Q: What does LAK on r2SCAN geometries give for a Ga atom (bonded to 4 O at 1.78 to 1.92 Å) in amorphous phase of In-Ga-Zn-O with 1:1:4 cation stoichiometry (melt-quench model no. 3, without defects) (remark: such values missed their lab check; a learned potential made the glass)?
A: The ⁷¹Ga quadrupole coupling constant (C_Q) is -23.3 MHz.

Q: What does rev-vdW-DF2 give for the reaction CH3C(CH3)CHC(CH3)CH3* → Hdmpd* + H* on Ru(10-15) (Hdmpd: 2,4-dimethyl-1,3-pentadiene) (remark: this method missed its lab check)?
A: The forward activation barrier from the adsorbed reactant is 0.14 eV.